Calculated properties

At the r²SCAN+rVV10 level, monolayer MoTe2 on 1T-TaSe2 shows an E_vac(with sheet) − E_vac(without sheet) of -0.194 eV.